Simulation summary

Mo (Im-3m), brittle cleavage along a (100) sheet of Rh solutes occupying Mo lattice sites, rhodium sheet concentration 2.52/nm², equivalent to 1 in every 4 primitive planar cells, neutral supercell, split at an interlayer distance of 1.58 Å by RPBE on rescaled r2SCAN geometries (remark: the same calculation in r2SCAN missed its lab check; may be of another magnetic state) => E_seg per Rh atom (bulk → relaxed cleavage surface, negative values weaken cohesion) -1.85 eV, relative change in relaxed work of separation with respect to the pure crystal -12.3 %